First-principles data

At the r2SCAN+rVV10 level, a-Si–Sb–Te (13 at.% Si, 32 at.% Sb and 55 at.% Te) (remark: a learned potential made the glass) shows a mass density ρm of 5.291 g/cm³, a tensile modulus of 18.8 GPa, a ⟨CN⟩ of 2.69, a bond length averaged over all bonds of 2.757 angstrom and a formation energy E_f of 0.0192 eV atom⁻¹.
At the r2SCAN with HSE06's shift level, a-Zn0.39Al0.23Sn0.21In0.17Ox (remark: a learned potential made the glass) shows an index of refraction (n) for 633 nm light of 1.971.
According to r2SCAN, amorphous Sn38In32Si30 oxide (remark: a learned potential made the glass) has a total dielectric constant (electronic + ionic) of 11.2.
At the r2SCAN with HSE06's shift level, a-La0.31Al0.07Te0.62Ox (remark: a learned potential made the glass) shows a calculated Tauc optical gap of 3.74 eV and an index of refraction (n) for 633 nm light of 2.038.
According to r2SCAN, a-Si-Ba-B-O-N (cation ratio Si:Ba:B = 38:35:27, N/(N+O) = 0.19) (remark: a learned potential made the glass) has a total dielectric constant (electronic + ionic) of 9.57.
At the r2SCAN+rVV10 level, a-Ge–Te–Se (19 at.% Ge, 23 at.% Te and 58 at.% Se) (remark: a learned potential made the glass) shows a mass density ρm of 4.576 g/cm³, a tensile modulus of 15.7 GPa, a ⟨CN⟩ of 2.41, a bond length averaged over all bonds of 2.459 angstrom and a formation energy E_f of -0.0774 eV atom⁻¹.
At the r2SCAN+rVV10 level, amorphous niobium tantalum oxide (Ta/(Nb+Ta) = 0.47) (remark: a learned potential made the glass) shows a mass density ρm of 5.575 g/cm³, a tensile modulus of 72.5 GPa, a ⟨CN_cation⟩ of 5.56, a bond length averaged over all bonds of 1.955 angstrom and a formation energy E_f of -2.91 eV atom⁻¹.
According to r2SCAN+rVV10, a-Si0.716C0.135N0.149:H (26 at.% H, ρ = 2.254 g/cm³) (remark: a learned potential made the glass) has a tensile modulus of 110 GPa, a bond length averaged over all bonds of 2.116 angstrom, a formation energy E_f of -0.0544 eV atom⁻¹ and a p of 1.1 GPa.
At the r2SCAN+rVV10 level, amorphous Si66Al34 oxynitride with 7% N (remark: a learned potential made the glass) shows a mass density ρm of 2.514 g/cm³, a tensile modulus of 95.3 GPa, a ⟨CN_cation⟩ of 4.09, a bond length averaged over all bonds of 1.690 angstrom and a formation energy E_f of -2.86 eV atom⁻¹.
According to r2SCAN, a-Si0.44Ca0.4Al0.16Ox (remark: a learned potential made the glass) has a total dielectric constant (electronic + ionic) of 8.53.
At the r2SCAN level, amorphous Zr88Al6Y6 oxide (remark: a learned potential made the glass) shows a total dielectric constant (electronic + ionic) of 24.9.
At the r2SCAN with HSE06's shift level, a-Hf0.31Al0.3Ti0.21Y0.18Ox (remark: a learned potential made the glass) shows a calculated Tauc optical gap of 4.30 eV and an index of refraction (n) for 633 nm light of 2.038.
At the r2SCAN level, a-Si–Te (23 at.% Si and 77 at.% Te) (remark: a learned potential made the glass) shows a total dielectric constant (electronic + ionic) of 16.9.
At the r2SCAN level, a-Al0.31Ca0.25Si0.25P0.19Ox (remark: a learned potential made the glass) shows a total dielectric constant (electronic + ionic) of 7.13.
At the r2SCAN level, a-HfNbOx (Hf:Nb = 95:5) (remark: a learned potential made the glass) shows a total dielectric constant (electronic + ionic) of 19.1.
At the r2SCAN level, a-Si-Hf-Al-La-O-N (cation ratio Si:Hf:Al:La = 34:29:22:15, N/(N+O) = 0.46) (remark: a learned potential made the glass) shows a total dielectric constant (electronic + ionic) of 15.2.
At the r2SCAN with HSE06's shift level, a-La0.57Mg0.43Ox (remark: a learned potential made the glass) shows a calculated Tauc optical gap of 4.95 eV and an index of refraction (n) for 633 nm light of 1.987.
At the r2SCAN level, a-Al-Zr-Si-O-N (cation ratio Al:Zr:Si = 70:24:6, N/(N+O) = 0.5) (remark: a learned potential made the glass) shows a total dielectric constant (electronic + ionic) of 14.4.
According to r2SCAN+rVV10, amorphous As29Si22Ge19Se30 (remark: a learned potential made the glass) has a mass density ρm of 4.238 g/cm³, a tensile modulus of 39.7 GPa, a ⟨CN⟩ of 3.10, a bond length averaged over all bonds of 2.414 angstrom and a formation energy E_f of -0.0760 eV atom⁻¹.
At the r2SCAN with HSE06's shift level, amorphous Si62Ca32Y6 oxynitride with 47% N (remark: a learned potential made the glass) shows a calculated Tauc optical gap of 4.78 eV and an index of refraction (n) for 633 nm light of 1.843.
According to r2SCAN, amorphous La53Te47 oxide (remark: a learned potential made the glass) has a total dielectric constant (electronic + ionic) of 18.0.
At the r2SCAN level, amorphous Co41B24P20Fe15 (remark: a learned potential made the glass) shows a mass density ρm of 6.943 g/cm³ and a formation energy E_f of -0.115 eV atom⁻¹.
At the r2SCAN with HSE06's shift level, amorphous Ti48Al40Hf12 oxide (remark: a learned potential made the glass) shows a calculated Tauc optical gap of 4.11 eV and an index of refraction (n) for 633 nm light of 2.109.
At the r2SCAN+rVV10 level, a-Al-Ba-O-N (cation ratio Al:Ba = 89:11, N/(N+O) = 0.43) (remark: a learned potential made the glass) shows a mass density ρm of 3.546 g/cm³, a tensile modulus of 159 GPa, a ⟨CN_cation⟩ of 4.56, a bond length averaged over all bonds of 2.041 angstrom and a formation energy E_f of -2.36 eV atom⁻¹.